We ran GGA-PBE on B2 SrCd and found that its near-Fermi-level density of states (DOS, window half-width ≈ 0.2 eV) is 0.734 states/eV per atom and its Fermi-surface average of v_F is 5.684 10⁵ m/s. When ordered Ge₀.₂₅Si₀.₇₅O₂ in C2, no. 5 (uniaxial strain ε = -1.2% along [010]) is calculated with GGA-PBEsol, the strain energy per atom is 0.502 meV atom⁻¹ and the uniaxial stress (tension positive) is -0.527 GPa.